DFT results

| Compound | Space group | Case | Method | Remark | Result |
|---|---|---|---|---|---|
| beta-Si3N4 | P63/m | Sb on N's site, on the N site with 3 Si neighbours at a mean 1.74 Å, net spin 0 μB at charge 0 and 1 μB at charge -1 | HSE06 hybrid DFT | it has rearranged away from the named sites; one charge is never the lowest (negative U) | mass-weighted displacement ΔQ between the charge states (0/-1) 2.46 amu^½ Å; largest displacement of an atom between the charge states (0/-1) 0.27 Å |
| m-HfO2 | - | technetium substitutional on hafnium, net magnetization 0 μB (q = +3), 1 μB (q = +2) | HSE06 hybrid DFT | - | mass-weighted displacement ΔQ between the charge states (+3/+2) 2.22 amu^½ Å; largest displacement of an atom between the charge states (+3/+2) 0.15 Å |
| Ge (germanium) | - | N substitutional (N_Ge), net spin moment: 1 μB for charge 0, 0 μB for charge -1, metastable defect configuration for charge 0 | DD-r²SCAN | - | mass-weighted displacement ΔQ between the charge states (0/-1) 3.47 amu^½ Å; largest displacement of an atom between the charge states (0/-1) 0.42 Å |
| quartz (silicon dioxide) | P3221, trigonal | B atom occupying a Si lattice site (B_Si), net spin moment: 2 μB for charge +1, 1 μB for charge 0, metastable defect configuration for charge 0 | DD-r²SCAN | the same atoms are lower as another defect | mass-weighted displacement ΔQ between the charge states (+1/0) 4.10 amu^½ Å; largest displacement of an atom between the charge states (+1/0) 0.51 Å |
| GaN (gallium(III) nitride) | - | vacancy–Sc defect pair (V_Ga–Sc_Ga), net magnetization 3 μB (q = 0), 2 μB (q = -1) | r2SCAN meta-GGA | the spin is unsure | mass-weighted displacement ΔQ between the charge states (0/-1) 1.56 amu^½ Å; largest displacement of an atom between the charge states (0/-1) 0.10 Å |
| 4H-SiC | P63mc | F on C's site next to a vacancy of Si, on the hexagonal site of Si and the quasi-cubic site of C, net spin 1 μB at charge +2 and 2 μB at charge +1 | HSE06 hybrid DFT | may be a broken-symmetry spin state | mass-weighted displacement ΔQ between the charge states (+2/+1) 0.75 amu^½ Å; largest displacement of an atom between the charge states (+2/+1) 0.08 Å |